Computed values

With HSE06 on r2SCAN geometries, we obtain for Si substituting for C at the C core of a 90° Shockley partial in SiC [F4̄3m] (Burgers vector 1/6⟨112⟩, line along ⟨110⟩, glide plane (111), core structure: glide set, with the double-period reconstruction, one defect per 12.3 Å of line) (remark: not checked against measurements) a thermodynamically stable defect charge state at the core, midgap Fermi level of 0.00 e, a stable q (bulk site, EF − EV = Eg/2) of 0.00 e, a Fermi level above the bulk VBM at which the defect at the core changes between charge states +2 and +1 of 0.75 eV, a Fermi level above the bulk VBM at which the defect at the core changes between charge states +1 and 0 of 0.78 eV and a charge transition level ε(+1/0) in the bulk, relative to the VBM of 0.32 eV.

With HSE06 on r2SCAN geometries, we obtain for a missing tellurium atom at the cadmium-terminated core of the 30° Shockley partial in CdTe [F4̄3m] (Burgers vector 1/6⟨112⟩, line along ⟨110⟩, glide plane (111), core structure: glide set, unreconstructed, one defect per 18.5 Å of line) (remark: not checked against measurements) a thermodynamically stable defect charge state at the core, midgap Fermi level of 0.00 e, a stable q (bulk site, EF − EV = Eg/2) of 2 e, a Fermi level above the bulk VBM at which the defect at the core changes between charge states +2 and 0 of 0.60 eV, a Fermi level above the bulk VBM at which the defect at the core changes between charge states 0 and -2 of 1.31 eV and a charge transition level ε(+2/0) in the bulk, relative to the VBM of 1.12 eV.

With HSE06 on r2SCAN geometries, we obtain for one Ti interstitial in FSG (SiOF) with 7% F (Fermi energy at midgap) (remark: not checked against measurements; the glass is a bond-switching model) a charge state with the lowest formation energy of 2 e.

Calculations on an excess Fe atom dissolved in methylated organosilicate (SiCOH), one –CH3 per Si (Fermi energy at midgap) with DD-PBE0 on r2SCAN geometries (remark: not checked against measurements; the glass is a bond-switching model; a higher charge may be more stable) yield a charge state with the lowest formation energy of 1 e.

With r2SCAN+rVV10 on r2SCAN geometries, we obtain for an K atom dissolved interstitially in amorphous Ta₃N₅ (Fermi energy at midgap) (remark: not checked against measurements; a learned potential made the glass) a charge state with the lowest formation energy of 1 e.

With HSE06 on r2SCAN geometries, we obtain for interstitial W at the perfect 60° dislocation in Si [Fd3̄m] (Burgers vector 1/2⟨110⟩, line along ⟨110⟩, glide plane (111), core structure: glide set, with a 5/7 ring and its core atoms paired along the line, one defect per 15.4 Å of line) (remark: not checked against measurements) a thermodynamically stable defect charge state at the core, midgap Fermi level of 0.00 e, a stable q (bulk site, EF − EV = Eg/2) of 0.00 e, a Fermi level above the bulk VBM at which the defect at the core changes between charge states +1 and 0 of 0.34 eV and a charge transition level ε(+1/0) in the bulk, relative to the VBM of 0.37 eV.

With PBEsol on r2SCAN geometries, we obtain for an extra Pt atom in amorphous Si3N4 (Fermi level at mid-gap) (remark: not checked against measurements; a learned potential made the glass; the guest binds to a flaw of the glass in some cells) a charge state with the lowest formation energy of 0.00 e.

With DD-PBE0 on r2SCAN geometries, we obtain for an interstitial Hf solute atom in hydrogen-containing amorphous silicon nitride (SiN:H, 20% H) (Fermi energy at midgap) (remark: not checked against measurements; the glass is a bond-switching model; no lower charge was tried) a charge state with the lowest formation energy of 0.00 e.

Calculations on an Sn atom dissolved interstitially in amorphous HfO₂ (Fermi energy at midgap) with r2SCAN+rVV10 on r2SCAN geometries (remark: not checked against measurements; a learned potential made the glass) yield a charge state with the lowest formation energy of 2 e.

With HSE06 on r2SCAN geometries, we obtain for Te on P's site at the P core of the Lomer edge dislocation in GaP [F-43m] (Burgers vector 1/2⟨110⟩, line along ⟨110⟩, glide plane (001), core structure: 5/7 ring, one defect per 15.4 Å of line) (remark: not checked against measurements; the crystal between the cell's cores is strongly sheared) a thermodynamically stable defect charge state at the core, midgap Fermi level of 1 e and a stable q (bulk site, EF − EV = Eg/2) of 1 e.